Calculated properties

* CuRhGeS4 in Imma: r2SCAN meta-GGA germanium 4p occupation number per atom 2.1, sulfur 3p occupation number per atom 4.5, centroid of the occupied S 3p PDOS (E_VBM = 0) -3.76 eV
* CoZnGe in P4/nmm: r2SCAN meta-GGA germanium 4p occupation number per atom 3.4, band center ε_4p − E_F of occupied Ge states -3.87 eV